1. Sr2Au3GaAl4 (P-4m2): r²SCAN per-atom electron population of the occupied Au(5d) states 9.6, occupied Au 5d band center relative to the Fermi level -5.38 eV, per-atom electron population of the occupied Ga(4s) states 1.2, occupied Ga 4s band center relative to the Fermi level -6.46 eV, per-atom electron population of the occupied Ga(4p) states 2.5, occupied Ga 4p band center relative to the Fermi level -3.09 eV
2. K2HI (Pnma): r2SCAN+rVV10 per-atom electron population of the occupied K(3p) states 6.0, potassium 3p band centre (filled states only, valence band top at zero) -13.18 eV, per-atom electron population of the occupied H(1s) states 1.6, hydrogen 1s band centre (filled states only, valence band top at zero) -0.23 eV, per-atom electron population of the occupied I(5p) states 5.7, iodine 5p band centre (filled states only, valence band top at zero) -1.86 eV
3. SrLa2Ir (R-3m): r²SCAN per-atom electron population of the occupied La(5d) states 2.1, occupied La 5d band center relative to the Fermi level -2.14 eV, per-atom electron population of the occupied La(4f) states 0.2, occupied La 4f band center relative to the Fermi level -2.43 eV, per-atom electron population of the occupied Ir(5d) states 8.0, occupied Ir 5d band center relative to the Fermi level -2.84 eV
4. K3Tb2DyO6 (C2/m): r²SCAN per-atom electron population of the occupied K(3p) states 6.0, potassium 3p band centre (filled states only, valence band top at zero) -12.20 eV, per-atom electron population of the occupied Tb(5d) states 1.3, terbium 5d band centre (filled states only, valence band top at zero) -1.61 eV, per-atom electron population of the occupied Dy(5d) states 1.3, dysprosium 5d band centre (filled states only, valence band top at zero) -1.60 eV
5. K2FeP2O7 (P-421m): r2SCAN+U per-atom electron population of the occupied K(3p) states 6.0, potassium 3p band centre (filled states only, valence band top at zero) -12.53 eV, per-atom electron population of the occupied Fe(3d) states 6.2, iron 3d band centre (filled states only, valence band top at zero) -3.29 eV, per-atom electron population of the occupied P(3p) states 1.1, phosphorus 3p band centre (filled states only, valence band top at zero) -6.56 eV
6. Ca3Pd2Ga4 (C2/m): r²SCAN per-atom electron population of the occupied Pd(4d) states 9.4, occupied Pd 4d band center relative to the Fermi level -3.33 eV, per-atom electron population of the occupied Ga(4s) states 1.4, occupied Ga 4s band center relative to the Fermi level -6.25 eV, per-atom electron population of the occupied Ga(4p) states 2.6, occupied Ga 4p band center relative to the Fermi level -2.17 eV
7. SrCuCmS3 (Cmcm): r²SCAN per-atom electron population of the occupied Cu(3d) states 9.7, copper 3d band centre (filled states only, valence band top at zero) -1.78 eV, Cm 6d electron count per atom (filled states) 2.0, Cm 5f electron count per atom (filled states) 7.2, centroid of the occupied Cm 5f PDOS (VBM set to zero) -2.56 eV, per-atom electron population of the occupied S(3p) states 4.9
8. AcGaWO6 (P312): r²SCAN per-atom electron population of the occupied Ga(4s) states 0.5, gallium 4s band centre (filled states only, valence band top at zero) -5.27 eV, per-atom electron population of the occupied Ga(4p) states 0.7, gallium 4p band centre (filled states only, valence band top at zero) -3.60 eV, per-atom electron population of the occupied Ac(6d) states 0.9, actinium 6d band centre (filled states only, valence band top at zero) -2.65 eV
9. YbPt2Si2 (I4/mmm): r²SCAN per-atom electron population of the occupied Yb(5d) states 2.0, occupied Yb 5d band center relative to the Fermi level -4.38 eV, per-atom electron population of the occupied Yb(4f) states 13.7, occupied Yb 4f band center relative to the Fermi level -0.36 eV, per-atom electron population of the occupied Pt(5d) states 9.0, occupied Pt 5d band center relative to the Fermi level -4.39 eV
10. Rb3GdP2S8 (P21): r2SCAN+rVV10 per-atom electron population of the occupied S(3p) states 4.7, sulfur 3p band centre (filled states only, valence band top at zero) -2.24 eV
11. TlPbUBr6 (P-31c): r2SCAN+U per-atom electron population of the occupied U(6d) states 1.7, per-atom electron population of the occupied U(5f) states 3.2, uranium 5f band centre (filled states only, valence band top at zero) -0.13 eV, per-atom electron population of the occupied Br(4p) states 5.4, bromine 4p band centre (filled states only, valence band top at zero) -3.33 eV
12. PoO(OH)2 (P212121): r2SCAN+rVV10 per-atom electron population of the occupied Po(6p) states 1.7, polonium 6p band centre (filled states only, valence band top at zero) -4.39 eV, per-atom electron population of the occupied O(2p) states 5.0, oxygen 2p band centre (filled states only, valence band top at zero) -2.70 eV, per-atom electron population of the occupied H(1s) states 0.3, hydrogen 1s band centre (filled states only, valence band top at zero) -5.86 eV
13. SrAgScTe2Se (Cmcm): r2SCAN+rVV10 per-atom electron population of the occupied Te(5p) states 4.9, tellurium 5p band centre (filled states only, valence band top at zero) -2.46 eV, per-atom electron population of the occupied Se(4p) states 5.0, selenium 4p band centre (filled states only, valence band top at zero) -3.11 eV
14. C10H22Cl4Cu2N2 (P21/c): r2SCAN+rVV10 per-atom electron population of the occupied C(2p) states 2.8, carbon 2p band centre (filled states only, valence band top at zero) -6.28 eV, per-atom electron population of the occupied Cl(3p) states 5.6, chlorine 3p band centre (filled states only, valence band top at zero) -3.87 eV
15. MgRh4Ir3 (C2/m): r²SCAN per-atom electron population of the occupied Rh(4d) states 8.2, occupied Rh 4d band center relative to the Fermi level -3.00 eV, per-atom electron population of the occupied Ir(5d) states 7.9, occupied Ir 5d band center relative to the Fermi level -3.45 eV
16. SbClF8 (P-1): r2SCAN+rVV10 per-atom electron population of the occupied Sb(5s) states 0.6, antimony 5s band centre (filled states only, valence band top at zero) -7.01 eV, per-atom electron population of the occupied Sb(5p) states 0.8, antimony 5p band centre (filled states only, valence band top at zero) -3.84 eV, per-atom electron population of the occupied Cl(3p) states 3.4, chlorine 3p band centre (filled states only, valence band top at zero) -4.47 eV
17. (NH3)2·H2O (P21/c): r2SCAN+rVV10 per-atom electron population of the occupied N(2p) states 4.3, nitrogen 2p band centre (filled states only, valence band top at zero) -3.69 eV, per-atom electron population of the occupied H(1s) states 0.4, hydrogen 1s band centre (filled states only, valence band top at zero) -5.56 eV, per-atom electron population of the occupied O(2p) states 5.1, oxygen 2p band centre (filled states only, valence band top at zero) -2.79 eV
18. MnVO4 (C2/m): r2SCAN+U per-atom electron population of the occupied Mn(3d) states 4.9, manganese 3d band centre (filled states only, valence band top at zero) -3.31 eV, per-atom electron population of the occupied V(3d) states 2.9, vanadium 3d band centre (filled states only, valence band top at zero) -3.96 eV, per-atom electron population of the occupied O(2p) states 4.9, oxygen 2p band centre (filled states only, valence band top at zero) -3.15 eV
19. BaRhSn4 (Cmcm): r²SCAN per-atom electron population of the occupied Sn(5p) states 2.7, occupied Sn 5p band center relative to the Fermi level -2.99 eV
20. ErPdSi (Pmmn): r²SCAN per-atom electron population of the occupied Er(5d) states 2.1, occupied Er 5d band center relative to the Fermi level -2.93 eV, per-atom electron population of the occupied Pd(4d) states 9.2, occupied Pd 4d band center relative to the Fermi level -3.89 eV, per-atom electron population of the occupied Si(3p) states 3.0, occupied Si 3p band center relative to the Fermi level -3.12 eV
21. CrP2O6 (C2/c): r2SCAN+U per-atom electron population of the occupied Cr(3d) states 4.3, chromium 3d band centre (filled states only, valence band top at zero) -0.80 eV, per-atom electron population of the occupied P(3p) states 1.0, phosphorus 3p band centre (filled states only, valence band top at zero) -7.10 eV, per-atom electron population of the occupied O(2p) states 4.9, oxygen 2p band centre (filled states only, valence band top at zero) -4.73 eV
22. Mg2PdIn8 (P4/mmm): r²SCAN per-atom electron population of the occupied Pd(4d) states 9.3, occupied Pd 4d band center relative to the Fermi level -3.55 eV, per-atom electron population of the occupied In(5s) states 1.2, occupied In 5s band center relative to the Fermi level -5.21 eV, per-atom electron population of the occupied In(5p) states 2.1, occupied In 5p band center relative to the Fermi level -3.48 eV
23. C5H5Cl2CuNO (P21/c): r2SCAN+rVV10 per-atom electron population of the occupied C(2p) states 2.9, carbon 2p band centre (filled states only, valence band top at zero) -5.27 eV, per-atom electron population of the occupied O(2p) states 4.6, oxygen 2p band centre (filled states only, valence band top at zero) -4.24 eV, per-atom electron population of the occupied Cl(3p) states 5.6, chlorine 3p band centre (filled states only, valence band top at zero) -1.71 eV
24. Hf6MoIn5 (Cmmm): r²SCAN per-atom electron population of the occupied In(5p) states 2.3, occupied In 5p band center relative to the Fermi level -2.98 eV